Ge$_{3}$C in R$\bar{3}$m, +0.8% equibiaxial strain in (0001) by DFT (PBEsol) => density of states within about 0.2 eV of the Fermi energy 0.096 states/eV per atom, strain energy E$_{s}$ 1.298 meV/atom, ⟨σ$_{∥}$⟩ (tension positive) 1.584 GPa
Hf$_{3}$S$_{4}$Te$_{2}$ in C2/m by HISS => computed bandgap energy 0.00 eV
ZnPdPtSr in R3m by HISS+SOC => V/N 21.9 A^3/atom
In$_{4}$Ca$_{2}$SO$_{7}$ in R3m by hybrid DFT (HSE06) (remark: doubtful: it includes the strain energy of another functional's geometry) => formation energy -1.87 eV/atom
layered NbLiO$_{2}$, -2% equibiaxial strain in (10$\bar{1}$0) by SOGGA => total (electronic + ionic) dielectric constant 13.4
BiBeO$_{3}$ in R3 by DFT (r2SCAN) => total (electronic + ionic) dielectric constant 16.6
BiNaFr$_{2}$H$_{2}$F$_{4}$ in I4/mmm by r2SCANh => computed bandgap energy 3.33 eV
BaAu3Si in R3m by AM05 => density of states within about 0.2 eV of the Fermi energy 0.307 states/eV per atom, structural energy difference relative to the I4mm form -15.90 meV/atom
BeLiAs in P4/nmm, -3% equibiaxial strain in (100) by WC => computed direct band gap 0.994 eV
Al$_{4}$N$_{2}$PAs in I$\bar{4}$2m by DFT (r2SCAN) => V/N 15.2 A^3/atom
CuSiAsSe in R3m by SevenNet-0 (machine-learned potential) => c$_{44}$ 11.14 GPa, VRH Poisson's ratio 0.394, polycrystalline longitudinal sound velocity 4.162 km s⁻¹, v$_{t}$ (polycrystal) 1.741 km s⁻¹, elastic Debye temperature θ$_{D}$ 211.6 K
PoGa$_{2}$S$_{4}$ in I4/m by rVV10+SOC => formation energy -0.62 eV/atom
MoWO6 in Cmm2 by r2SCAN+rVV10 => computed bandgap energy 1.49 eV
HgSn$_{5}$Se$_{6}$ in C2/m by PET-MAD-S 1.6 (machine-learned potential) => formation energy -0.37 eV/atom
Na2LiInI4 in I4/mmm by DFT (r2SCAN) (remark: without LO-TO splitting) => highest Γ-point phonon frequency 240 cm-1
CsAuS3 in C2/c by DFT (PBEsol) (remark: doubtful) => hole effective mass (harmonic mean over directions) 1.053 mₑ